Computed values

r2SCAN gives ordered HfZr0.5Ti0.5N (space group P2/m) (SL with (m, n) = (2, 2)) an average distance from Zr to its 3 nearest neighbors of 2.249 angstrom and an average distance from Ti to its 3 nearest neighbors of 2.183 angstrom.